First-principles data

## Sn4TeSe4 (I4/m, No. 87)
r²SCAN+rVV10 results
number of electrons in occupied 5s states per Sn atom: 1.7
centre of gravity of the occupied Sn 5s states with respect to the Fermi energy: -6.27 eV
number of electrons in occupied 5p states per Sn atom: 1.9
number of electrons in occupied 5s states per Te atom: 1.8
centre of gravity of the occupied Te 5s states with respect to the Fermi energy: -10.99 eV
number of electrons in occupied 5p states per Te atom: 4.4

## MgPt2Zn6 (C2/m, No. 12)
DFT-r2SCAN results
number of electrons in occupied 5d states per Pt atom: 9.4
centre of gravity of the occupied Pt 5d states with respect to the Fermi energy: -3.68 eV
number of electrons in occupied 3d states per Zn atom: 10
centre of gravity of the occupied Zn 3d states with respect to the Fermi energy: -7.81 eV

## Cs2CeCl8 (C2/m)
r²SCAN+rVV10 results
number of electrons in occupied 5p states per Cs atom: 6.0
barycentre of the filled part of the Cs 5p band referenced to the valence band edge E_v: -5.98 eV
number of electrons in occupied 5d states per Ce atom: 2.0
number of electrons in occupied 4f states per Ce atom: 1.0
barycentre of the filled part of the Ce 4f band referenced to the valence band edge E_v: -0.75 eV
number of electrons in occupied 3p states per Cl atom: 5.4

## Fr2KGdF6 (P-1)
DFT-r2SCAN results
number of electrons in occupied 2p states per F atom: 5.7
barycentre of the filled part of the F 2p band referenced to the valence band edge E_v: -1.41 eV